First-principles data

Crystal & Case & Functional & Remark & Reactant adsorption energy (negative if bound) [eV] & Energy of reaction for infinitely separated reactants and products [eV] & Energy change on forming the adsorbed products from the separated reactants [eV] & E$_{des}$ of the gaseous product [eV] \\
\hline
H-Si(100) surface (2×1, 1 H on each dimer atom) & etch step (*Si)2(*SiH)SiH + NF2(g) → (*Si)2(*SiH)Si• + NHF2(g) (NF2• taking H), simulation box with 1.18 nm² in-plane area & rev-vdW-DF2//r2SCAN+rVV10 & not checked against measurements & -0.12 & 0.15 & -0.09 & 0.24 \\